Calculated properties

Crystal  Symmetry  Case  Method  Resistivity ρ at 300 K [μΩ cm]  expt.
Ta (tantalum)  Im-3m  under uniaxial strain of -1.2% in the [111] direction  DFT-PBEsol  12.6  unstrained Ta (bcc, Im-3m): resistivity 12.4 μΩ cm (293 K)
ScTi2Si2  P4/mbm  -  DFT-PBEsol  53.7  -
La2Ir2Ag  Immm  cell parameters taken from La2Ir2Cu  DFT-PBEsol  46.3  -
Au7Rh  Fm-3m  cell parameters taken from Ir7Rh  DFT-PBEsol  4.0  -